Simulation summary

| Formula | Symmetry | Case | Functional | Remark | Mean electron mass [m_e] | experiment |
|---|---|---|---|---|---|---|
| GaInO3 | R3c | +3% biaxial strain in the (0001) plane, other dimensions held | WC | - | 0.13 | - |
| monoclinic In3AlN4 | Pm | biaxially strained by +1.5% in the (100) plane, cell otherwise fixed | PBE+D3 | - | 0.07 | - |
| orthorhombic Fe2TiO5 | Cmc21 | uniaxial strain ε = -1.5% along [100] | PBE | - | 2.02 | - |
| 4H-GeC | P63mc | +2% biaxial strain in the (0001) plane | SCAN | - | 0.36 | - |
| tetragonal SnWO5 | I4mm | - | LDA | - | 1.34 | - |
| tetragonal BaSrTi2O6 | P4/mmm | +1.5% (001) biaxial strain | LDA | - | 0.54 | - |
| Li8HfO6 | R-3 | +2% biaxial strain in the (0001) plane, other dimensions held | PBEsol | - | 0.61 | - |
| ScGaZnO4 | R3m | on the lattice of InGaZnO4 | r²SCAN | - | 0.35 | - |
| monoclinic In7AlP7As | Pm | - | r²SCAN | - | 0.09 | - |
| trigonal Al2AsSb | P3m1 | +2% [1-100] uniaxial strain, lateral dimensions fixed | LDA | - | 0.19 | - |
| tetragonal K2Si2O5 | I41/a | - | PBE | - | 0.52 | - |
| trigonal Al4Te2SeS | P3m1 | uniaxial strain ε = +2% along [1-100] | GLLB-SC | - | 0.43 | - |
| cubic Tl2TeCl6 | Fm-3m | - | LDA | - | 0.42 | - |
| trigonal Ti2Si3C5 | P3m1 | uniaxial strain ε = -0.5% along [0001] | PBE | doubtful | 0.92 | - |
| 3R-MoSSe | R3m | +1% uniaxial strain along [11-20] | GFN1-xTB (tight binding) | doubtful | 0.88 | - |
| GaAl3PAs3 | Cm | +0.8% uniaxial strain along [010] | SCAN | doubtful | 0.30 | - |
| gahnite (ZnAl2O4) | - | -1.2% (001) biaxial strain | rSCAN | - | 0.37 | - |
| B4AlSbAs4 | Cm | +3% shear strain between [010] and [001] | WC | doubtful | 0.41 | - |
| NiWO4 | P2/c | -0.75% uniaxial strain along [001] | PBEsol | - | 0.92 | - |
| rhombohedral KNaNb2O6 | R3m | +3.6% [0001]/[1-100] shear strain | r²SCAN | - | 0.64 | - |
| brookite TiO2 | - | uniaxial strain ε = +1.5% along [010] | PBE | - | 1.62 | unstrained TiO2 (anatase, I41/amd): electron mass 1 m_e (approximate) |
| MgCd3S2Se2 | Amm2 | +2.4% biaxial strain in the (010) plane, other dimensions held | r²SCAN | - | 0.15 | - |
| KLiH2S2 | P-4m2 | - | r²SCAN | - | 0.53 | - |
| cubic BaTiO3 | Pm-3m | lattice parameters set to BaZrO3 values | PBE | doubtful | 0.69 | unstrained BaTiO3 (phase not stated): electron mass 10 m_e (smallest effective mass, slightly oxygen-deficient) |
| tetragonal Sr2HfTiO6 | P4/mmm | under 12 GPa pressure | optB88-vdW | - | 0.63 | - |
| GaTe | - | two-dimensional (2D) nanosheet | r²SCAN | doubtful: the result may have an error that comes from the set-up or the analysis | 0.28 | - |
| monoclinic Hf2ZrTiO8 | Cm | - | r²SCAN | - | 1.18 | - |
| orthorhombic PbTiO4 | Cmmm | - | GLLB-SC | - | 0.35 | - |
| t-ZrO2 | - | - | LDA | - | 0.71 | - |
| rhombohedral Li2TaNbO6 | R-3 | under 2 GPa pressure | PBE | - | 0.64 | - |
| monoclinic CsH2SbO4 | P21 | - | PBE | - | 0.63 | - |
| tetragonal Ba2PbZrO6 | P4/mmm | - | PBE | - | 0.30 | - |